Computed values

At the r2SCAN+rVV10 level, a-Ta0.73Ti0.27O2.37 (remark: a learned potential made the glass) shows a glass-limit thermal conductivity at 300 K from Cahill's formula of 0.83 W m⁻¹ K⁻¹, a high-temperature limit of the Cahill-Pohl minimum thermal conductivity of 0.91 W m⁻¹ K⁻¹, a longitudinal acoustic (LA) sound velocity v_LA of 4.38 km/s and a transverse acoustic velocity of 2.36 km/s.